First-principles data

[DFT (r2SCAN)] SrCaPt [Pnma]: hyperbolic bandwidth = 0.00 eV, chroma = 27, CIELAB L* = 81, redness (a*) = -6, CIELAB b* = 26, plasma energy (minimum over polarisation directions) = 2.42 eV
[DFT (r2SCAN)] tetragonal CaPdSi₃ [I4mm]: formation energy from the elements = -0.52 eV per atom